Simulation summary

[PBEsol+DMFT] PtFe2Ni5 intermetallic [Cmmm]: calculated band gap = 0.00 eV
[hybrid DFT (HSE06)] β-TaNO [P2_1/c]: calculated band gap = 3.16 eV [lab value: band gap 2.4 eV]